First-principles data

According to HSE06, the complex formed by C substituting for N and Ge substituting for Al in w-AlN (charge +1, spin 1/2, about Cs symmetry, nucleus: Al with 3 N at 1.87 to 1.91 Å and 1 C at 1.97 Å, 1.97 Å from the atom with the most spin, mean of 2 alike) has an aluminum-27 nuclear quadrupole coupling eQV_zz/h of 3.78 MHz, an asymmetry of the EFG tensor of 0.52, an integrated spin magnetization in the atom's Voronoi volume of 0.013 electrons, a site-projected net spin of s character (PAW sphere) of -0.002 electrons, a local p-channel spin population (PAW-sphere projection) of 0.003 electrons and a Nd↑ − Nd↓ in the atom's PAW sphere of 0.005 electrons. At the HSE06 level, the complex formed by Hf substituting for Al and an O self-interstitial in α-Al2O3 (R-3c, No. 167) (charge 0, spin 1/2, about C1 symmetry, nucleus: Al with 6 O at 1.83 to 2.03 Å, 1.91 Å from the atom with the most spin) (remark: this charge is never the stable one) shows an aluminum-27 nuclear quadrupole coupling eQV_zz/h of 4.83 MHz, an asymmetry of the EFG tensor of 0.82, an integrated spin magnetization in the atom's Voronoi volume of -0.004 electrons, a site-projected net spin of s character (PAW sphere) of -0.001 electrons, a local p-channel spin population (PAW-sphere projection) of -0.002 electrons and a Nd↑ − Nd↓ in the atom's PAW sphere of -0.001 electrons.